| formula | case | functional | remark | calculated band gap of the slab (before the kick) [eV] |
|---|---|---|---|---|
| HCl-treated Si(111) (starting termination of one H per top Si, uptake of 1.7 HCl per nm²) | recoil ejection of Cl from the surface, chlorine at a depth of 0.26 Å from the slab's highest atom, attached through 1 Cl–Si bond, recoiling perpendicularly outward, 0 K, 1.15 nm² cell | r2SCAN | on a coarse k-mesh that may miss the band edges | 1.53 |
| amorphous SiO2 with 2.1 OSiMe3 and 2.1 OH per nm² | recoil ejection of CH3 from the surface, kick along the outward normal to the group CH3 as a whole, which has 1 C-Si bond to the surface and whose C lies 0.92 Å below the highest atom, 1.45 nm² cell at 0 K | r2SCAN | a learned potential made the glass; on a coarse k-mesh that may miss the band edges | 5.70 |